Simulation summary

At the derived from r²SCAN and from AFQMC on cohesion (with the RPA's size correction) level, Li1 O2 Tl1 in I41/amd, tetragonal shows an AFQMC cohesive energy per unit volume of 0.303 eV/Å³.

According to derived from r²SCAN and from AFQMC on cohesion (with the RPA's size correction), calcium monoaluminate in P21/m, monoclinic has an AFQMC cohesive energy per unit volume of 0.601 eV/Å³.